Calculated properties

the gas-phase reaction [Sc(SiH3)3]2 → 2 Sc(SiH3)3 was studied in a collision-limit estimate on ωB97M-V//PBE0-D3(BJ) (remark: not checked against measurements; unsure, as CCSD(T) disagrees), where its log10 of the upper-bound first-order rate constant (s⁻¹) in the high-pressure limit at 200 °C equals -13.9, its log10 of the upper-bound first-order rate constant (s⁻¹) in the high-pressure limit at 300 °C equals -7.5 and its log10 of the upper-bound first-order rate constant (s⁻¹) in the high-pressure limit at 400 °C equals -3.0.
the gas-phase reaction GeF4(OH2) → GeF4 + H2O was studied in a collision-limit estimate on PBE0-D3(BJ) (remark: not checked against measurements; at the collision or kT/h limit), where its log10 of the upper-bound first-order rate constant (s⁻¹) in the high-pressure limit at 200 °C equals 13.0 and its log10 of the upper-bound first-order rate constant (s⁻¹) in the high-pressure limit at 300 °C equals 13.1.